DFT results

Q: What does DFT-r2SCAN give for Y4ZnSe3 (space group I4/mmm)?
A: The magnetization M is 0.00 μB per atom.

Task: estimate the r2SCAN+rVV10 result for Ruddlesden-Popper SrLa2Al2O7 (space group I4/mmm).
Answer: magnetization M 0.00 μB per atom

Task: estimate the DFT-r2SCAN result for Rh2MnAl (space group Fm-3m).
Answer: mass per unit volume 8.79 g/cm^3, decomposition energy (negative if stable) -13 meV atom⁻¹, atomisation energy per atom 5.27 eV atom⁻¹ and DOS at EF 0.47 per eV per atom

Q: What does DFT-r2SCAN give for Sr4PbO6 (space group R-3c)?
A: The mass per unit volume is 6.15 g/cm^3, the decomposition energy (negative if stable) is 36 meV atom⁻¹ and the atomisation energy per atom is 4.95 eV atom⁻¹.

Q: What does DFT-r2SCAN give for Li4WO5 (space group I4)?
A: The shear modulus G is 63 GPa and the Young's modulus E is 148 GPa.

Q: What does DFT-r2SCAN give for Co2FeSi (space group Fm-3m)?
A: The mean linear thermal expansion coefficient at 300 K within the full quasi-harmonic approximation (r2SCAN) is 8.4 ppm/°C and the fraction of the positive contribution to thermal expansion canceled by modes with negative Grüneisen parameters at 300 K (r2SCAN) is 0.00 %.

Task: estimate the r2SCAN+rVV10 result for PCl2F (space group Pnma).
Answer: bulk modulus B0 8 GPa

Q: What does DFT-r2SCAN give for MnNi6As (space group Fm-3m)?
A: The V/N is 11.2 Å³ per atom.

Q: What does a photovoltaic cell's simulation (drift-diffusion, with HSE06's gap and AMSET on r2SCAN's bands) give for LaSb3Te6 (space group P21/m)?
A: The power conversion efficiency under 638 nm laser illumination is 9.31 %, the FF (laser, λ = 638 nm) is 62 %, the short-circuit responsivity under a 638 nm laser is 514 mA/W and the open-circuit voltage (VOC) at a laser wavelength of 638 nm is 0.29 V.

Task: estimate the derived from diffusion Monte Carlo on cohesion (with LDA's fixed nodes) and from the RPA on formation and cohesion (on r2SCAN's orbitals) result for cyclodecasulfur (sulfur).
Answer: RPA underbinding in the cohesive energy 0.12 eV atom⁻¹

Q: What does DFT-r2SCAN give for ReRh2Pt2 (space group I4/mmm)?
A: The mass per unit volume is 17.90 g/cm^3, the decomposition energy (negative if stable) is 18 meV atom⁻¹, the atomisation energy per atom is 6.08 eV atom⁻¹ and the DOS at EF is 0.96 per eV per atom.

Q: What does r2SCAN+U give for Sr2MnTeO6 (space group P21/c)?
A: The maximum local magnetic moment is 4.19 μ_B, the magnetisation μ0M is 0.00 T and the energy change from FM to the most stable non-FM ordering is -28 meV per magnetic atom.

Task: estimate the r2SCAN+DMFT at 600 K with a fixed double counting result for InV4Te8 (space group C2/m) (double counting: fixed, bands: r2scan, kelvin: 600).
Answer: proportion of states on the magnetic ions at the poorer edge of the DMFT band gap, defined as 0 if the gap is absent or set by a broad band 0.00 %

Task: estimate the DFT-HSE06 result for NiTa2O6 (space group P42/mnm).
Answer: formation energy from the elements -2.65 eV atom⁻¹

Task: estimate the DFT-r2SCAN result for Nd3CoGe2 (space group Pnma).
Answer: bulk modulus B0 64 GPa

Task: estimate the DFT-r2SCAN result for the (0001) face of Ti8C5 (space group R-3m).
Answer: surface energy γ 2.59 J/m2